Calculated properties

When sulvanite-type Cu₃NbTe₄ is calculated with DFT-r2SCAN, the shear modulus is 23 GPa and the elastic modulus (E) is 57 GPa.

When ZrTi2N3 (space group Immm) is calculated with DFT-r2SCAN, the shear modulus is 173 GPa and the elastic modulus (E) is 429 GPa.

When La2PdAl4Ge2 (space group I4/mmm) is calculated with DFT-r2SCAN, the shear modulus is 55 GPa and the elastic modulus (E) is 134 GPa.

When ordered Mg₀.₅Zn₀.₅Te (space group Pmn2₁, #31) is calculated with r2SCAN+rVV10, the shear modulus is 18 GPa and the elastic modulus (E) is 47 GPa.

When Zn₄BeS₅ (zinc beryllium sulfide) (space group I4̄, #82) is calculated with DFT-r2SCAN, the shear modulus is 41 GPa and the elastic modulus (E) is 105 GPa.

We ran DFT-r2SCAN on chalcopyrite Ga₀.₅Al₀.₅As and found that its shear modulus is 46 GPa and its elastic modulus (E) is 115 GPa.

We ran r2SCAN+rVV10 on MgHfBr₆ (magnesium hafnium bromide) (space group R3̄, #148) and found that its shear modulus is 20 GPa and its elastic modulus (E) is 49 GPa.

We ran DFT-r2SCAN on intermetallic Ag₁₃Zn₂ (space group C2/m, #12) and found that its shear modulus is 29 GPa and its elastic modulus (E) is 79 GPa.

When CaAg₂O₄ (calcium silver oxide) (space group I4₁/a, #88) is calculated with DFT-r2SCAN, the shear modulus is 49 GPa and the elastic modulus (E) is 129 GPa.

We ran DFT-r2SCAN on VMo3 (space group Fm-3m) and found that its shear modulus is 109 GPa and its elastic modulus (E) is 287 GPa.

We ran DFT-r2SCAN on Hf4Bi3Te (space group P-6m2) and found that its shear modulus is 35 GPa and its elastic modulus (E) is 92 GPa.

We ran DFT-r2SCAN on intermetallic VW (space group Cmmm, #65) and found that its shear modulus is 81 GPa and its elastic modulus (E) is 220 GPa.

We ran r2SCAN+rVV10 on Ba2InO4 (space group I4/mmm) and found that its shear modulus is 46 GPa and its elastic modulus (E) is 119 GPa.

When MgFeIr (space group Imma) is calculated with DFT-r2SCAN, the shear modulus is 68 GPa and the elastic modulus (E) is 178 GPa.

We ran r2SCAN+rVV10 on intermetallic La₄ThBi₅ (space group I4/m, #87) and found that its shear modulus is 32 GPa and its elastic modulus (E) is 82 GPa.

When intermetallic BaIrGa₃ (space group Imma, #74) is calculated with r2SCAN+rVV10, the shear modulus is 43 GPa and the elastic modulus (E) is 111 GPa.